Task: estimate the LAK on r2SCAN geometries result for an O atom (bonded to 1 In, 1 Ga and 2 Zn; 3.74 Å from the defect) at an O vacancy (charge +2; the missing O was bonded to 2 In and 2 Zn; nearest metals In at 2.4 Å, Zn at 2.4 Å, Zn at 2.5 Å, In at 2.7 Å and Ga at 3.4 Å) in amorphous InGaZnO4 of low density (5.24 g/cm³) (remark: such values missed their lab check; a learned potential made the glass).
Answer: electric quadrupole coupling constant C_Q of the O-17 nucleus 3.02 MHz

Q: What does r2SCAN-D4//ωB97X-D3(BJ) give for the gas-phase dissociation GeF4(NMe3) → GeF3(NMe3) + F (remark: not checked against measurements)?
A: The BDE at 0 K is 5.18 eV.

Q: What does transition-state theory with Eckart tunneling on r2SCAN-D4//ωB97X-D3(BJ) give for the gas-phase reaction Hf(CH3CH(CH3)O)4 + SiH3OH → Hf(CH3CH(CH3)O)3(OSiH3) + CH3CH(CH3)OH (second reactant: a molecular model of a lone silanol, in its smallest model; surface modeled: silica) (remark: not checked against measurements; overstated, as the saddle lies below the reactants)?
A: The log10 rate constant (cm3 molecule-1 s-1, 100 °C, high-P limit) is -11.2, the log10 rate constant (cm3 molecule-1 s-1, 200 °C, high-P limit) is -12.4, the log10 rate constant (cm3 molecule-1 s-1, 300 °C, high-P limit) is -13.2 and the log10 rate constant (cm3 molecule-1 s-1, 400 °C, high-P limit) is -13.7.

Task: estimate the LDA on r2SCAN+rVV10 geometries result for the 12-cation-layer α-Al₂O₃(101̄0) slab (corundum, R3̄c) in vacuum (indexed with a = 4.8 Å, b = 4.8 Å, c = 13.0 Å, coverage of 2 H₂O per 62 Å² on each surface) (remark: not checked against measurements; sensitive to the arrangement of H).
Answer: absolute difference in E_vac between the top and bottom surfaces 0.00 eV

Task: estimate the PBEsol on r2SCAN geometries result for Mo-site Ag at the energy barrier top for 1/2[111̄] shear on (112) in Mo [Im3̄m] (remark: not checked against measurements).
Answer: E_seg at the site nearest the fault plane, negative for binding -0.914 eV

Task: estimate the r²SCAN result for BaPd₂P₂ [P4/mmm] (r2SCAN-relaxed structure).
Answer: specific Sharvin conductance, (001) plane 0.249 ×10¹⁵ S/m², specific Sharvin conductance, (100) plane 0.331 ×10¹⁵ S/m², specific Sharvin conductance, (110) plane 0.401 ×10¹⁵ S/m², specific Sharvin conductance, (101) plane 0.334 ×10¹⁵ S/m² and specific Sharvin conductance, (111) plane 0.378 ×10¹⁵ S/m²

Task: estimate the r²SCAN result for antipolar orthorhombic (Pbca) ZrO2 with Ti on 6.25% of the cation sites (stress-free, one quasi-random Zr30Ti2O64 cell) (remark: not checked against measurements).
Answer: smallest pseudocubic lattice constant 5.024 Å, length of the middle pseudocubic axis 5.082 Å and longest cell edge in the pseudocubic setting 5.252 Å

Q: What does a mean-field microkinetic model on r2SCAN+rVV10//rev-vdW-DF2 (worse than guessing on published processes) give for thermally activated ALD of Rh on rhodium (111) with a Rh(hexafluoroacetylacetonato)(CO)₂ half-cycle followed by the Al(CH₃)₃ half-cycle (doses: 10 Pa for 2 s then 100 Pa for 10 s, with 5 s purges, hfac: hexafluoroacetylacetonate) (remark: this model missed its lab check; the model has no sink for the precursor's carbon, so any that stays limits growth; saturation is unsure, as dense layers rebuild the surface; the slab's lower magnetic state isn't used; no growth of Rh, with solid C favoured; that may be false, as this functional puts deposition too far uphill)?
A: The net growth per cycle (GPC) of Rh at 100 °C is 0.00 atoms/nm² and the net growth per cycle (GPC) of Rh at 200 °C is 0.00 atoms/nm².

Q: What does RPBE-D3//r2SCAN+rVV10 give for HexSH adsorbed on 4H-SiC(0001), with one OH on each top Si atom (coverage 0.56 per nm², intact) (remark: not checked against measurements; an idealized termination)?
A: The E_slab+ads − E_slab − E_ads,free is -0.58 eV.

Task: estimate the HSE06-D3(BJ)//r2SCAN+rVV10 result for the etch step (*O)2SiF2 + PF5(g) → (*O)SiF3 + *OPF4 (PF5 breaking the Si-O back bond; once the site has reacted with 1 HF) on amorphous SiO₂ surface bearing 4.1 OH per square nanometer (attack on the 1.59 Å bond of the Si with pre-reaction bonds to F (1.57, 1.58 Å) and O (1.59, 1.61 Å), in a cell of 1.45 nm²) (remark: r2SCAN+rVV10 missed its lab check on barriers; one patch of a glass that a learned potential made; one site of one small amorphous model; the surface is metastable, as it has a lower form).
Answer: ΔE‡ relative to the adsorbed reactants 1.44 eV, energy of the transition state with respect to the infinitely separated reactants 0.91 eV, reverse barrier 1.48 eV and largest energy rise from any state to a later one on the reaction profile (overall barrier) 1.44 eV

Q: What does r²SCAN give for an H atom (neighbours Ga at 1.60 Å (which has 4 O), Ga at 2.14 Å (5 O), Ga at 2.19 Å (4 O); nearest O at 2.54 and 2.56 Å; H at 2.15 Å) at an O vacancy holding two H (charge 0; as two H on metals; the missing O was bonded to 3 Ga; nearest metals Ga at 1.7 Å, Ga at 1.9 Å, Ga at 2.1 Å, Ga at 2.9 Å and Ga at 3.2 Å) in amorphous Ga2O3 (remark: such values missed their lab check, which had only other elements; a learned potential made the glass)?
A: The ²H quadrupole coupling C_Q (eQV_zz/h) is 0.070 MHz and the quadrupolar asymmetry parameter η_Q is 0.20.

Q: What does B3LYP-D4/C-PCM give for the third intermediate in the aqueous cleavage of the Si-O bond of Si(OH)F2-OSiH3 (a cluster model of SiO2) by HF2⁻ with NH4⁺ (3 further explicit waters, etchant at 1 mol/L, its parts already together, associative path; at this point: adduct)?
A: The Si–O distance to the leaving group is 1.796 Å.

Task: estimate the r2SCAN + Boltzmann transport with a constant mean free path result for LiCaPb [P6̄m2] (r2SCAN-relaxed structure) (remark: not checked against measurements).
Answer: three-axis-averaged transverse orbital Δρ/ρ(0) at Bℓ = 100 T nm (ℓ the mean free path) 1.3 %, three-axis-averaged transverse orbital Δρ/ρ(0) at Bℓ = 1000 T nm (ℓ the mean free path) 36 %, longitudinal orbital MR (three-axis average, field × mean free path = 100 T nm) 0.27 % and longitudinal orbital MR (three-axis average, field × mean free path = 1000 T nm) 3.2 %

Q: What does r2SCAN-D4//ωB97X-D3(BJ) give for the reaction CF₃CH₂I(g) → CF₃(g) + CH₂I(g) (parent molecule: 1,1,1-trifluoro-2-iodoethane) (remark: not checked against measurements)?
A: The BDE at 0 K is 3.74 eV.

Q: What does HSE06 give for F on O's site next to N on O's site in cubic Y2O3 [Ia-3] (in its lowest form at each charge) (remark: not checked against measurements)?
A: The defect relaxation volume for q = 0 is 4.0 Å^3, the lowest (most negative or least positive) strain derivative of the formation energy among defect orientations, (001) biaxial tension, q = 0 is -41 meV/%, the (dE_f/dε_∥)_max over orientations, (001) biaxial strain, tension positive, q = 0 is -35 meV/%, the lowest slope of formation energy vs. tensile strain among defect orientations, uniaxial stress along [110], charge 0 is -30 meV/% and the dE_f/dε for uniaxial stress ∥ [110] (ε > 0 in tension, q = 0, max. over orientations) is 0 meV/%.

Task: estimate the HSE06 ΔSCF result for an O atom (bonded to 2 Si at 1.60 to 1.62 Å with an angle of 149°; 4.3 Å from the defect's centre; 4.2 Å into the amorphous SiO2 from the interface) at interstitial H (charge -1; 5.3 Å into the amorphous SiO2 from the interface) in a stack of SiO2 on Si(001) under 1.5% biaxial tension (remark: atoms' shifts narrowly missed their lab check; one small model of the interface).
Answer: ΔBE(O 1s) vs. the interior mean of defect-free amorphous SiO₂ -0.79 eV

Q: What does r2SCAN ΔSCF give for an O atom (neighbours In at 2.08 Å (which has 5 O), In at 2.11 Å (5 O), In at 2.28 Å (6 O), In at 2.49 Å (6 O)) in a-InZnO (In:Zn = 1:1) (melt-quench model no. 1, without defects) (remark: not checked against measurements; a learned potential made the glass)?
A: The oxygen 1s core-level binding energy minus its mean value in the film without defects is 0.05 eV.

Task: estimate the transition-state theory on optB88-vdW//r2SCAN+rVV10 result for the reaction Hf(NMe2)4 → C8H23HfN4* + H* (by C-H scission; Hf(NMe2)4 = tetrakis(dimethylamido)hafnium) at a full inhibitor layer of (dimethylamino)trimethylsilane (bound by SiMe3(NMe2) → SiC5H14N* + ½ H2; 1.9 per nm²) on bare Ru(0001) (1.57 nm² cell, gas at 10 Pa) (remark: not checked against measurements; the inhibitors move aside, over an unknown barrier; with estimated vibrations).
Answer: Arrhenius activation energy of the reaction from the adsorbed state at 250 °C 0.96 eV, lg(k/s⁻¹) for the reaction starting from the adsorbed state, 250 °C -0.7, log10(k_rev/s⁻¹) at 250 °C 7.9 and log10 of the reaction probability per impingement at T = 250 °C -12.6

Task: estimate the r2SCAN+rVV10//rev-vdW-DF2 result for 1,3-cyclohexadiene adsorbed on Ir(211) (chd: 1,3-cyclohexadiene) (remark: the same calculation in rev-vdW-DF2 missed its lab check on binding energies).
Answer: free energy of adsorption with harmonic vibrational contributions at 200 °C and 10 Pa -2.49 eV, free energy of adsorption with harmonic vibrational contributions at 300 °C and 10 Pa -2.21 eV and free energy of adsorption with harmonic vibrational contributions at 400 °C and 10 Pa -1.93 eV

Q: What does transition-state theory on rev-vdW-DF2//r2SCAN+rVV10 give for the reaction O-H* + HfCl4 → O-HfCl3* + HCl at a full inhibitor layer of HCOOH (bound by HCOOH + OH* → CHO2* + H2O; 6.7 per nm²), less one molecule per cell, on amorphous HfO2 with 6.7 OH per nm² (1.19 nm² cell, gas at 10 Pa) (remark: not checked against measurements; from a constrained structure, not a true saddle; one patch of a glass that a learned potential made; with estimated vibrations)?
A: The lg(k/s⁻¹) for the reaction starting from the adsorbed state, 250 °C is -9.5.

Q: What does transition-state theory on r2SCAN+rVV10 (no better than guessing on published processes) give for the initial uptake of tetrakis(dimethylamido)hafnium after the inhibitor butanal (100 Pa; a layer with a one-molecule gap in each cell wherever it stays) on bare TiN(100) surface versus an amorphous HfO₂ surface with 6.7 OH per nm² (partial pressure of the precursor: 10 Pa) (remark: this method missed its lab check on sticking probabilities; first steps on ideal surfaces, not a film's selectivity; one patch of a glass that a learned potential made; the limits are for a further step that takes 1 s or no time; this approach missed its lab check on selectivity; uptake on HfO2 is rough; uptake on TiN(100) is rough)?
A: The lower limit of lg(r_TiN(100)/r_HfO₂) at 150 °C is -29.5, the lower limit of lg(r_TiN(100)/r_HfO₂) at 250 °C is -26.1, the lower limit of lg(r_TiN(100)/r_HfO₂) at 350 °C is -23.8, the upper-bound log10 uptake-rate ratio TiN(100)/HfO₂ at 150 °C is -20.8, the upper-bound log10 uptake-rate ratio TiN(100)/HfO₂ at 250 °C is -19.0 and the upper-bound log10 uptake-rate ratio TiN(100)/HfO₂ at 350 °C is -17.8.

Task: estimate the r2SCAN-D4//ωB97X-D3(BJ) result for the electron-impact fragmentation of MnOF gas into the cation MnF⁺ and the atomic anion O⁻ (remark: not checked against measurements).
Answer: thermodynamic threshold (T = 0 K) 10.92 eV

Q: What does PBEsol + Boltzmann transport with a constant mean free path give for Mg2Ir5AlB2 [P4/mbm] (r2SCAN structure) (remark: the same calculation in r2SCAN missed its lab check; so anisotropic that a polycrystal's value can lie far from the mean)?
A: The effective carrier density derived from the magnitude of the averaged Hall coefficient at 295 K is 3.87 ×10²² cm⁻³ and the carrier Hall mobility normalised to a mean free path of 1 nm at 295 K is 1.08 cm²/Vs.

Task: estimate the r2SCAN + Kubo-Greenwood on PBEsol geometries result for random substitution of nitrogen by oxygen in W₂N [I4₁/amd] (N-site fraction 9%, overall site fraction 3.1/100, no phonons, direction-averaged) (remark: not checked against measurements).
Answer: residual resistivity ρ_0 29.3 μΩ cm and ρ_res/c (c = defect concentration) 9.4 μΩ cm per % of sites